Computed values

Formula  Space group  Case  Functional  Remark  E_surf [J/m^2]
Sc4HfCu5(101) surface  P4/mmm, tetragonal  9.4 Å thick  MS1  doubtful: it includes the strain energy of another functional's geometry  1.82